Formula & Space group & Theory & Average volume per atom [Å3/atom] \\
\hline
AlBN$_2$ & P3m1, #156 & LDA & 8.0 \\
H2MnFeO4 & Pmc21 & PET-OMat-S (machine-learned potential) & 8.9 \\